* barium-doped HfO₂ in the polar Pca2_1 phase, Ba on 3.12% of cation sites with compensating V_O on 1.56% of O sites, (111) film with εxx = εyy = -3% in the film plane, one Hf₃₁BaO₆₃ SQS supercell, homogeneous reversal via space group Pbcm, O atoms traversing the cation planes: r2SCAN+rVV10 V/N_cation at the transition state 31.89 Å^3, calculated Eg (at the transition state) 4.18 eV
* the gas-phase reaction MoO2(Me-amd)2 + H2 → MoO2H(Me-amd) + HMe-amd, Me-amd: N,N'-dimethylacetamidinato: ωB97M(2)//PBE0-D3(BJ) (remark: not checked against measurements) HTS − ΣH(separated reactants) at 298 K, one step 115.8 kJ mol⁻¹